[r2SCAN meta-GGA] Sc3ZrCu2 [#123]: theoretical density = 5.08 g cm⁻³, E_compound − E_competing phases = 31 meV atom⁻¹, cohesive energy (E_coh) = 4.42 eV/atom, total density of states (TDOS) at EF = 0.78 per eV per atom
[Boltzmann equation in r²SCAN] Pb2TeO5 [#15]: off-diagonal share of the lattice thermal conductivity at 300 K from r2SCAN Boltzmann transport = 25.87 %, lattice thermal conductivity anisotropy κ_max/κ_min at 300 K (r2SCAN) = 1.89, smallest principal value of the lattice thermal conductivity tensor at 300 K calculated with the r²SCAN functional = 1.02 W/mK, r2SCAN average phonon linewidth-to-frequency ratio at 300 K = 5.1 %, isotropic average of the lattice thermal conductivity tensor at 300 K (Boltzmann transport, r2SCAN meta-GGA) = 1.40 W/mK
[HSE06 hybrid DFT] Mg3Se2S [#36]: net magnetic moment μ = 0.00 Bohr magnetons per atom
[HSE06 hybrid DFT] Be2GeSiP4 [I-4]: calculated smallest direct gap = 1.91 eV
[r2SCAN meta-GGA] Ca5GeSi2 [#140], (112) surface: work function φ = 2.28 eV
[r2SCAN meta-GGA] SmAgAs2 [#62]: theoretical density = 7.94 g cm⁻³, E_compound − E_competing phases = 4 meV atom⁻¹, total density of states (TDOS) at EF = 0.12 per eV per atom
[r2SCAN meta-GGA] BaRh3Ga2 [#191], (10-10) surface: surface energy = 1.40 J/m^2
[HSE06 hybrid DFT] HfSnO4 [#141]: calculated band-gap energy = 4.24 eV
[r2SCAN meta-GGA] Sc4ZnGa3 [R-3m]: V/N = 18.6 Å³/atom
[the bands' velocities (r²SCAN, with PBEsol's spin-orbit correction)] Ta5SeS [#107], spin-orbit: if heavy: ħω_p (r2SCAN, incl. any SOC correction) = 3.32 eV
[r2SCAN meta-GGA] Sr2SnO4 [#55], temperature: 300: c-axis κ_lat at 300 K from first-principles Boltzmann transport (r²SCAN) = 11.93 W/mK
[r2SCAN meta-GGA] In2(CN2)3 [#167], (01-12) surface: surface energy = 0.49 J/m^2
[r2SCAN meta-GGA] Ni3Pd4 [C2/m], (111) surface: work function φ = 4.65 eV
[HSE06+D3] (N2Se2S)(CF3SO3) [#14]: calculated band-gap energy = 2.07 eV
[r²SCAN+U] rhombohedral perovskite LaCuO3, (12-32) surface: surface energy = 1.36 J/m^2
[HSE06 hybrid DFT] BiPtSbO6 [#163]: calculated smallest direct gap = 2.90 eV
[optB86b-vdW] Sn4P3 [#166]: V/N = 23.4 Å³/atom
[r2SCAN meta-GGA] orthorhombic YCrO3: enthalpy of formation = -3.21 eV/atom
[r2SCAN meta-GGA] Mg14HgCdO16 [P4/mmm]: phonon MFP at 50% of cumulative κL at 300 K from the Boltzmann transport equation with r2SCAN = 18.1 nm, isotopically pure average lattice thermal conductivity at 300 K (r2SCAN, BTE) = 7.01 W/mK, 4-phonon to total scattering rate ratio for heat-carrying modes (phonon BTE, r2SCAN, 300 K) = 8.3 %
[r2SCAN meta-GGA] CaCu5-type YCo5: enthalpy of formation = -0.07 eV/atom
[r2SCAN meta-GGA] CaAlGe2 [#164]: theoretical density = 4.00 g cm⁻³, E_compound − E_competing phases = 14 meV atom⁻¹, cohesive energy (E_coh) = 3.86 eV/atom, total density of states (TDOS) at EF = 0.07 per eV per atom
[HSE06 hybrid DFT] Ba2YAlTe5 [Cmc21]: calculated band-gap energy = 1.81 eV
[r²SCAN, harmonic] Na3HgF7 [#1]: lowest Γ-point optical phonon frequency (r2SCAN, negative if imaginary) = 69 cm⁻¹, highest Γ-point phonon frequency without LO-TO splitting (r2SCAN) = 464 cm⁻¹, lowest phonon frequency at cell-doubling wave vectors from r2SCAN (negative values denote imaginary modes) = 10 cm⁻¹, frequency of the most unstable phonon mode from r2SCAN (negative, or 0 if all modes are stable) = 0 cm⁻¹, highest phonon frequency calculated with r2SCAN = 487 cm⁻¹, r²SCAN mean phonon frequency = 212 cm⁻¹
[r²SCAN+rVV10] xenotime TmPO4: theoretical density = 6.43 g cm⁻³, E_compound − E_competing phases = -209 meV atom⁻¹
[HSE06 with spin-orbit coupling where it matters, at 300 K] Si2BP [#122]: HSE06 electron DOS mass = 0.59 mₑ
[Boltzmann transport at a constant relaxation time (r²SCAN's bands fitted to HSE06's, with spin-orbit coupling)] BiCuTe2 [#156], temperature: 600, bands: hse06, doping: 19: S (ne = 10¹⁹ cm⁻³, T = 600 K, constant τ) = -9 μV K⁻¹, conductivity mass of electrons (n = 10¹⁹ cm⁻³, T = 600 K) = 0.20 mₑ, Nv*K* for 10¹⁹ electrons/cm³ at T = 600 K = 3.1, maximum n-type power factor at 600 K (τ = 10 fs) = 16.8 μW/(cm K²), (S²σ)_max for electron doping along the highest-PF axis (CRTA, τ = 10 fs, T = 600 K) = 20.6 μW/(cm K²), n-type power factor anisotropy at 600 K (best-axis peak over worst-axis value at the same doping) = 2.3
[r²SCAN+U] Mo2O5 [#82]: B0 = 144 GPa
[phonons alone in r²SCAN, at 300 K] Sr2Ga [#12]: r2SCAN electron mean free path at 300 K, including any spin-orbit correction = 6.5 nm, ρph(300 K) from r2SCAN with any SOC correction = 72.67 μΩ cm
[isotropic Eliashberg theory in r²SCAN] Sr2ZnAl [Amm2], spin-orbit: if heavy: superconducting transition temperature from isotropic Eliashberg theory = 0.0 K
[r²SCAN+U] NaFeO2 [#194]: shear modulus = 73 GPa, Young's modulus = 184 GPa
[perturbation theory (r²SCAN)] Ca3SnSe4 [#123]: ε∞ used in AMSET = 10.5
[r²SCAN+rVV10] CaCdSeS [#156], (11-20) surface: surface energy = 0.54 J/m^2